Computed values

Calculations on an O atom (bonded to 2 Ga and 1 Zn; 3.54 Å from the defect) at interstitial H (charge +1; as a hydroxyl; nearest metals Ga at 2.3 Å, Ga at 2.7 Å, Zn at 2.7 Å, In at 2.8 Å and Zn at 3.0 Å) in melt-quenched amorphous InGaZnO4 (quench rate 270 K/ps) with r2SCAN (remark: such values missed their lab check; a learned potential made the glass) yield a ¹⁷O quadrupole coupling constant (C_Q) of 5.03 MHz and an electric-field-gradient (EFG) asymmetry η of 0.19.

With LAK on r²SCAN geometries, we obtain for an O atom (bonded to 3 In and 1 Zn; 2.89 Å from the defect) at interstitial H (charge -1; as H on metal; nearest metals In at 1.9 Å, In at 2.1 Å, In at 3.6 Å, In at 3.7 Å and In at 3.8 Å) in indium zinc oxide (amorphous, 2 In per 1 Zn) (remark: such values missed their lab check; a learned potential made the glass; usually not the lowest form at this charge; the sign means little, as η is near 1) a ¹⁷O quadrupole coupling constant (C_Q) of -2.70 MHz.

Calculations on an O atom (bonded to 1 In, 1 Ga and 1 Zn; 3.81 Å from the defect) at an O vacancy holding one H (charge +1; as H on metal; the missing O was bonded to 1 In and 2 Ga; nearest metals Ga at 1.8 Å, In at 1.9 Å, Ga at 2.2 Å, Ga at 3.6 Å and Ga at 3.7 Å) in amorphous multicomponent oxide with In, Ga and Zn cations in a mole ratio of 1:2:1 with r2SCAN (remark: such values missed their lab check; a learned potential made the glass; includes a lasting rearrangement of the glass) yield a ¹⁷O quadrupole coupling constant (C_Q) of 5.62 MHz and an electric-field-gradient (EFG) asymmetry η of 0.24.

Calculations on an O atom (bonded to 3 In and 1 Ga; 3.76 Å from the defect) at an O vacancy (charge +2; the missing O was bonded to 3 In and 1 Zn; nearest metals Zn at 2.1 Å, In at 2.2 Å, In at 2.3 Å, In at 2.3 Å and Ga at 3.4 Å) in amorphous multicomponent oxide with In, Ga and Zn cations in a mole ratio of 10:1:1 with LAK on r²SCAN geometries (remark: such values missed their lab check; a learned potential made the glass) yield a ¹⁷O quadrupole coupling constant (C_Q) of -1.24 MHz.

With r2SCAN, we obtain for an O atom (bonded to 3 In; 2.72 Å from the defect) at an O vacancy holding one H (charge -1; as H on metal; the missing O was bonded to 3 In and 1 Ga; nearest metals In at 2.1 Å, Ga at 2.2 Å, In at 2.5 Å, In at 2.7 Å and In at 3.7 Å) in indium gallium oxide (amorphous, 3 In per 1 Ga) (remark: such values missed their lab check; a learned potential made the glass; it may ionize in a larger cell; metals trap two of the electrons, and in HSE06 such forms are almost never as stable as charge +1) a ¹⁷O quadrupole coupling constant (C_Q) of 5.50 MHz and an electric-field-gradient (EFG) asymmetry η of 0.31.

Calculations on an O atom (bonded to 2 In, 1 Ga and 1 Zn; 3.20 Å from the defect) at an O vacancy holding one H (charge -1; as H on metal; the missing O was bonded to 2 In and 2 Zn; nearest metals In at 1.7 Å, Zn at 1.9 Å, Zn at 2.0 Å, Zn at 2.6 Å and Zn at 3.3 Å) in amorphous multicomponent oxide with In, Ga and Zn cations in a mole ratio of 1:1:2 with LAK on r²SCAN geometries (remark: such values missed their lab check; a learned potential made the glass; it may ionize in a larger cell; metals trap two of the electrons, and in HSE06 such forms are almost never as stable as charge +1; includes a lasting rearrangement of the glass) yield a ¹⁷O quadrupole coupling constant (C_Q) of 2.09 MHz.

Calculations on an O atom (bonded to 1 In, 2 Ga and 1 Zn; 3.79 Å from the defect) at interstitial H (charge -1; as a hydroxyl; nearest metals In at 2.6 Å, In at 2.6 Å, Ga at 2.7 Å, Zn at 2.8 Å and In at 3.1 Å) in amorphous multicomponent oxide with In, Ga and Zn cations in a mole ratio of 3:1:2 with HSE06 on r²SCAN geometries (remark: such values missed their lab check; a learned potential made the glass; it may ionize in a larger cell; metals trap two of the electrons, and in HSE06 such forms are almost never as stable as charge +1) yield a ¹⁷O quadrupole coupling constant (C_Q) of -3.94 MHz.

With LAK on r²SCAN geometries, we obtain for an O atom (bonded to 2 In and 1 Zn; to 1 In, 1 Ga and 2 Zn without the defect; 2.15 Å from the defect) at an O vacancy holding one H (charge +1; as H on metal; the missing O was bonded to 2 In, 1 Ga and 1 Zn; nearest metals In at 1.8 Å, Zn at 2.2 Å, Ga at 2.2 Å, In at 2.5 Å and Zn at 3.4 Å) in amorphous multicomponent oxide with In, Ga and Zn cations in a mole ratio of 1:3:6 (remark: such values missed their lab check; a learned potential made the glass; includes a lasting rearrangement of the glass) a ¹⁷O quadrupole coupling constant (C_Q) of 4.60 MHz.

Calculations on an O atom (bonded to 4 Ga; 3.26 Å from the defect) at an O vacancy (charge 0; the missing O was bonded to 2 Ga; nearest metals Ga at 1.3 Å, Ga at 1.6 Å, Ga at 3.0 Å, Ga at 3.5 Å and Ga at 3.7 Å) in a-Ga2O3 with LAK on r²SCAN geometries (remark: such values missed their lab check; a learned potential made the glass; includes a lasting rearrangement of the glass) yield a ¹⁷O quadrupole coupling constant (C_Q) of -4.24 MHz.

With HSE06 on r²SCAN geometries, we obtain for an O atom (bonded to 1 In, 1 Ga and 2 Zn; 2.99 Å from the defect) at an O vacancy holding one H (charge -1; as H on metal; the missing O was bonded to 2 In and 1 Zn; nearest metals In at 1.6 Å, In at 2.1 Å, In at 2.2 Å, Zn at 2.6 Å and Zn at 3.1 Å) in amorphous multicomponent oxide with In, Ga and Zn cations in a mole ratio of 3:1:1 (remark: such values missed their lab check; a learned potential made the glass; it may ionize in a larger cell; metals trap two of the electrons, and in HSE06 such forms are almost never as stable as charge +1) a ¹⁷O quadrupole coupling constant (C_Q) of 1.69 MHz.

Calculations on an O atom (bonded to 1 In, 1 Ga and 1 Zn; 3.09 Å from the defect) at an O vacancy holding two H (charge +2; as one H on metal and a hydroxyl; the missing O was bonded to 2 In and 1 Ga; nearest metals Ga at 1.9 Å, In at 2.1 Å, In at 2.2 Å, Ga at 3.2 Å and Ga at 3.2 Å) in amorphous multicomponent oxide with In, Ga and Zn cations in a mole ratio of 1:3:2 with LAK on r²SCAN geometries (remark: such values missed their lab check; a learned potential made the glass) yield a ¹⁷O quadrupole coupling constant (C_Q) of 4.27 MHz.

Calculations on an O atom (bonded to 1 In and 3 Zn; 3.42 Å from the defect) at an O vacancy (charge 0; the missing O was bonded to 1 In and 3 Zn; nearest metals Zn at 1.8 Å, Zn at 1.8 Å, Zn at 1.8 Å, In at 2.2 Å and Zn at 3.1 Å) in indium zinc oxide (amorphous, 1 In per 3 Zn) with r2SCAN (remark: such values missed their lab check; a learned potential made the glass; includes a lasting rearrangement of the glass) yield a ¹⁷O quadrupole coupling constant (C_Q) of 3.73 MHz and an electric-field-gradient (EFG) asymmetry η of 0.20.

Calculations on an O atom (bonded to 1 In and 2 Ga at 1.82 to 2.14 Å) in indium gallium oxide (amorphous, 1 In per 1 Ga) (melt-quench model no. 3, without defects) with LAK on r²SCAN geometries (remark: such values missed their lab check; a learned potential made the glass) yield a ¹⁷O quadrupole coupling constant (C_Q) of 5.25 MHz.

Calculations on an O atom (bonded to 1 In and 2 Ga at 1.86 to 2.05 Å) in amorphous multicomponent oxide with In, Ga and Zn cations in a mole ratio of 2:1:1 (melt-quench model no. 7, without defects) with LAK on r²SCAN geometries (remark: such values missed their lab check; a learned potential made the glass) yield a ¹⁷O quadrupole coupling constant (C_Q) of 6.07 MHz.